Simulation summary

Calculations on hexagonal PdSb (palladium antimonide) in P63/mmc (started as wurtzite) with PET-OMat-S (machine-learned potential) yield a relative total energy (P63/mmc phase taken as zero) of 230.2 meV per atom.

Calculations on trigonal TiSi2C3 in P3m1 with DFT (PBEsol) yield a theoretical smallest valence-to-conduction band gap at the same k-point of 0.629 eV.

Calculations on rhombohedral In3GaO6 (indium gallium oxide) in R32 (R32 order with 50% unlike pairs) with DFT (PBE) yield an E_form of -1.58 eV/atom.

With vdW-DF-C09, we obtain for orthorhombic Nb3MoS8 (niobium molybdenum sulfide) in Pmm2 (+1% uniaxial strain along [001]) (remark: doubtful) a density of states within about 0.4 eV of the Fermi energy of 0.579 states/eV per atom.

With DFT (PBE), we obtain for orthorhombic InGaPSb in Pmm2 (+2.4% biaxial strain in the (100) plane) a total energy per atom referenced to zero strain of 10.82 meV per atom and an avg. in-plane stress (+ = tension) of 2.532 GPa.

With DFT-LDA, we obtain for cubic Na3InF6 (sodium indium fluoride) in Fm-3m (at 20 GPa) an atomic volume of 11.6 Å3/atom.

Calculations on Bi3Ge in Cm (on the lattice of Bi3Sb) with DFT (PBE) yield a theoretical Eg of 0.00 eV.

Calculations on trigonal Ti2V3MoN6 (titanium vanadium molybdenum nitride) in P3m1 (at 10 GPa) with GFN1-xTB (tight binding) (remark: doubtful: it relaxed to a cell whose proportions differ from the given one's by over 8%) yield an atomic volume of 8.0 Å3/atom.

With DFT (PBEsol), we obtain for trigonal TiGeSi2O8 in P3m1 a theoretical smallest valence-to-conduction band gap at the same k-point of 4.607 eV.

With PBE+D3(BJ), we obtain for zinc-blende CdS (-3% biaxial strain in the (001) plane, other dimensions held) a theoretical smallest valence-to-conduction band gap at the same k-point of 1.232 eV. In the lab, unstrained CdS (sphalerite, F-43m) shows a band gap of 2.42 eV (298 K).

With hybrid DFT (HSE06), we obtain for cubic BaSrFeH6 (barium strontium iron hydride) in F-43m a theoretical Eg of 3.11 eV.

With PET-OMat-S (machine-learned potential), we obtain for tetragonal intermetallic CoAl3 in P4/mmm (-1.2% uniaxial strain along [100]) (remark: without LO-TO splitting) a top zone-centre optical mode of 300 cm⁻¹.